Simulation summary

Within r2SCAN+U+rVV10, CsTlCuCl4 [P21/m, No. 11] is found to have a sizes of spin moments (with spin-orbit coupling, Cu) of 0.59 μB. Within HSE06, CuUO4 [P21/c, No. 14] is found to have a theoretical least direct gap of 3.24 eV and a theoretical band gap with spin-orbit coupling of 3.11 eV. Within r2SCAN+rVV10, Ca4SbNSe [Cmcm, No. 63] is found to have an electrons per atom (filled shells, Se 4p) of 5.4 and a band centre from the valence band top (filled shells, Se 4p) of -3.16 eV. Within HSE06, CaPuO2Br [P21/m, No. 11] is found to have a theoretical least direct gap of 2.57 eV.